Computed values

At the r2SCAN meta-GGA level, PrCd₃P₃ [P6₃/mmc, #194] (at 300 kelvin) shows a median group velocity vg of the heat carriers in the direction of maximum thermal conductivity of 1.7 km/s and a median relaxation time τ of the heat carriers in the direction of maximum thermal conductivity of 7.0 ps.